DFT results

When a substrate-free HfO2 film 6 cation layers thick, cut parallel to the (001) plane of the tetragonal P42/nmc crystal (Miller indices referred to a 3.6 × 3.6 × 5.2 Å cell, 3 H2O adsorbed per 25 Å² surface cell on each side) is calculated with HSE06 on r²SCAN+rVV10 geometries (remark: the same calculation in r2SCAN+rVV10 missed its lab check; the film left that phase as it relaxed, and what it became depends on the search), the energy change from the bare film (per H2O taken up, negative if favorable) is -1.059 eV.

We ran PBEsol on r²SCAN+rVV10 geometries on a slab model of the orthorhombic Pca21 ZrO2 (011) surface (free-standing, 6 cation layers) (c as the polar axis, 1×2 slab, 1 O²⁻ removed from the negative side and placed on the positive side in each 76 Å² cell) (remark: not checked against measurements; rough, as the bare film leaves this phase) and found that its energy change from the bare film (per pair of charges put on the faces, negative if favorable) is 2.879 eV.

We ran PBEsol on r²SCAN+rVV10 geometries on a slab model of the orthorhombic Pca21 Hf0.5Zr0.5O2 (001) surface (free-standing, 6 cation layers) (polar axis c, Hf and Zr in alternate planes, with 1 × (O replaced by N on the positive face and H⁺ added on the negative face) per 26 Å² cell) (remark: not checked against measurements; rough, as the bare film leaves this phase) and found that its energy change from the bare film (per pair of charges put on the faces, taking up NH3 and giving off H2O, negative if favorable) is 2.301 eV.